Computed values

compound & symmetry & system & theory & remark & result \\
\hline
CuGaTeSe & R3m, rhombohedral & - & r²SCAN+SOC & The undoped crystal's own electrons and holes change the coefficient by 10 μV/K or more up to 10²⁰ per cm³ at 300 K, up to 10²¹ at 600 K and up to 10²¹ at 900 K, and the second set's often at heavier doping and lower temperature too. Those values, of which some even have their sign reversed, hang on the overlap, and on giving electrons and holes the same relaxation time. r2SCAN can close a real gap. HSE06 gives these bands no gap & intrinsic a-axis conductivity normalised by the relaxation time τ at 300 K 54 ×10¹⁸ per Ω m s; intrinsic a-axis conductivity normalised by the relaxation time τ at 600 K 64 ×10¹⁸ per Ω m s; intrinsic a-axis conductivity normalised by the relaxation time τ at 900 K 76 ×10¹⁸ per Ω m s; relaxation-time-normalized electrical conductivity of the undoped crystal parallel to the c axis at 300 K 28 ×10¹⁸ per Ω m s; relaxation-time-normalized electrical conductivity of the undoped crystal parallel to the c axis at 600 K 33 ×10¹⁸ per Ω m s; relaxation-time-normalized electrical conductivity of the undoped crystal parallel to the c axis at 900 K 38 ×10¹⁸ per Ω m s \\
strontium titanium oxide SrTiO3 & R-3c, rhombohedral & electrons in the conduction band & HSE06+SOC & - & maximum PF/τ at 300 K 24 ×10¹⁰ W/(m K² s); maximum PF/τ at 600 K 67 ×10¹⁰ W/(m K² s); maximum PF/τ at 900 K 110 ×10¹⁰ W/(m K² s) \\